First-principles data

Formula	Symmetry	Case	Theory	Remark	Result	experiment
Na₂MnGeS₄	I-4, no. 82	-	DFT-r2SCAN	-	net magnetization 0.00 μ_B/atom	-
Zn2STe	P3m1	-	SG4	-	volume per atom 23.4 Å^3/atom	-
LaYNi8Ge2	Immm	-	optB88-vdW	doubtful: it includes the strain energy of another functional's geometry	E_form -0.49 eV per atom	-
BaTiAs2	P63/mmc	+3.6% biaxial strain in the (0001) plane	LDA (VWN)	doubtful	density of states within about 0.2 eV of the Fermi energy 0.374 states/eV per atom	-
CaCu₂GeSi	I4mm, no. 107	-	r2SCAN+D3(BJ)-ATM	-	E_form -0.44 eV per atom	-
AgIn₂PS₂	I-4m2, no. 119	-	TASK	-	effective mass of electrons 0.17 m₀	-
NaInSe₂	P-3m1, no. 164	(0001)-plane biaxial strain: -2%	HISS	-	computed Eg^dir 2.550 eV	-
LaMo₂Si₂C	P4/mmm, no. 123	uniaxial strain ∥ [110]: +0.8%	DFT-PBEsol	-	lowest zone-center optical phonon frequency (negative if imaginary) 124.4 cm^-1	-
WMo₂Se₂Te₄	P3m1, no. 156	-	DFT (LDA)	-	computed Eg^dir 0.767 eV	-
AgAu3SnSb	Pmm2	-	DFT-r2SCAN	-	density of states within about 0.4 eV of the Fermi energy 0.308 states/eV per atom; highest zone-center phonon frequency of the computed cell 139.8 cm^-1; ΔE_mix vs. P4mm Ag₄SnSb and P4mm Au₄SnSb -41.65 meV/atom	-
TaRuAs	F-43m, no. 216	-	PET-OMat-S (machine-learned potential)	-	volume per atom 17.8 Å^3/atom	-
CoRh₃Si₈	P422, no. 89	-	vdW-DF3-opt1	-	density of states within about 0.4 eV of the Fermi energy 0.326 states/eV per atom; ΔE_mix vs. I4/mcm CoSi₂ and I4/mcm RhSi₂ 16.71 meV/atom	-
Pt₂P₃N	P2₁, no. 4	-	MACE-MPA-0 (machine-learned potential)	-	B0 143 GPa	-
Ba2Sc2Si2O	I4/mmm	-	DFT-r2SCAN	-	lowest zone-center optical phonon frequency (negative if imaginary) 76.37 cm^-1	-
Co₂NiAl₃	C2/m, no. 12	(001)-plane biaxial strain: -4.5%	PET-OMat-S (machine-learned potential)	without LO-TO splitting	ω_max(Γ) 438 cm^-1	-
Cd₃HgTe₄	R3m, no. 160	uniaxial strain ∥ [1-100]: +0.75%	rSCAN	-	computed energy gap 0.46 eV	Cd0.75Hg0.25Te (alloy, F-43m): optical gap = 1.15 eV (film, electrodeposited as x = 0.72, annealed at 300 C with Hg loss, optical absorption)
TiWIrAl3	Amm2	-	r2SCAN+SOC	-	density of states within about 0.2 eV of the Fermi energy 0.539 states/eV per atom	-
Sc2YAl2N5	R3m	+1.5% biaxial strain in the (0001) plane	DFT-r2SCAN	without LO-TO splitting	ω_max(Γ) 700 cm^-1	-
MgLu₃O	Pm-3m, no. 221	(111)-plane biaxial strain: +3%, cell clamped out of plane	r2SCAN+D4	-	density of states within about 0.2 eV of the Fermi energy 0.541 states/eV per atom	-
Al₂PAs	P3m1, no. 156	(0001)-plane biaxial strain: +2.4%	DFT-PBEsol	-	volume per atom 22.5 Å^3/atom	-
Co₃InN	Pm-3m, no. 221	-	HSE12s	-	highest spin moment of any atom 1.325 μB	-
HfZr4S10	C2/m	-	optB86b-vdW	-	computed Eg^dir 1.016 eV	-
Ga₄PAsSb₂	Pmm2, no. 25	uniaxial strain ∥ [010]: -0.75%	DFT-HSE06	without LO-TO splitting	ω_max(Γ) 335 cm^-1	-
ZrTe	P4/nmm, no. 129	(001)-plane biaxial strain: +2.4%	vdW-DF3-opt1	without LO-TO splitting	ω_max(Γ) 181 cm^-1	-